Simulation summary

According to MACE-MPA-0 (machine-learned potential), Ni2GeSi (Pmc21) (+2.4% biaxial strain in the (001) plane) has a volume of 13.2 Å³ per atom.